Calculated properties

Q: What does HSE06 hybrid DFT give for In$_3$Ru (P4$_2$/mnm)?
A: The V/N is 22.3 Å³/atom.

Task: estimate the LAK result for TiTaN$_2$ (Pmn2$_1$).
Answer: mean density of states in a window of roughly ±0.2 eV centred on E$_F$ 0.430 states/eV per atom

Task: estimate the DFT-LDA result for ZrMg$_2$O$_4$ (C2/m).
Answer: ΔE$_f$ -3.14 eV atom⁻¹

Q: What does DFT (PBEsol) give for AlInCu$_2$OSe$_3$ (P1)?
A: The V/N is 19.4 Å³/atom.

Task: estimate the vdW-DF result for Sn2OH2 (C2/m) (remark: without LO-TO splitting).
Answer: maximum zone-center phonon frequency (no LO-TO splitting) 1251 cm^-1

Task: estimate the r2SCAN meta-GGA result for V$_2$N (Pnnm).
Answer: lowest zone-centre optic mode frequency (negative when imaginary) 201.1 cm^-1

Task: estimate the r2SCAN meta-GGA result for NbTaSrBa$_3$O$_9$ (P3m1).
Answer: ΔE$_f$ -3.23 eV atom⁻¹

Task: estimate the DFT-LDA result for CsHS (I4mm).
Answer: V/N 29.5 Å³/atom